Simulation summary

Q: What does GGA-PBEsol give for diffusion of the Si vacancy along the Σ9 (221)[1-10] symmetric tilt grain boundary in fluorite CoSi2 (remark: not checked against measurements)?
A: The migration energy along [1-10] is 1.53 eV, the migration energy along [11-4] is 1.94 eV, the minimum migration barrier over directions, relative to the bulk value is -0.20 eV and the migration barrier in the easiest direction minus the bulk's, plus the segregation energy is -1.65 eV.

Q: What does r²SCAN give for Sn diffusing by the vacancy mechanism in TaN (P-62m) (substitutional on the Ta site, paired with V_Ta) (remark: not checked against measurements; activation energies built on it missed their lab check)?
A: The migration energy along [001] is 4.74 eV, the Em (3D), upper bound is 7.09 eV and the maximum saddle-point energy of the dopant-moving jumps, with the lowest dopant–vacancy pair as zero is 1.09 eV.

Q: What does optB86b-vdW on r2SCAN geometries give for Zr diffusing by the vacancy mechanism in AlRh (Pm-3m) (substitutional on the Rh site, paired with V_Rh) (remark: not checked against measurements; an upper bound; activation energies built on it missed their lab check)?
A: The activation energy for migration in three dimensions is 3.56 eV and the maximum saddle-point energy of the dopant-moving jumps, with the lowest dopant–vacancy pair as zero is 2.00 eV.

Task: estimate the r²SCAN result for Ni_i diffusion in NbB2 (P6/mmm) (remark: not checked against measurements; the ideal crystal is unstable in this method).
Answer: barrier to migration parallel to the (001) plane 2.43 eV, activation energy for migration in three dimensions 2.62 eV, highest saddle-point energy along the Ni diffusion path relative to bulk Ni 6.97 eV, E_int − E_min, with E_int for the true interstitial and E_min for the lowest-energy form, on a host site 2.21 eV and direct interstitial hopping barrier (no intermediate substitutional configuration) 0.22 eV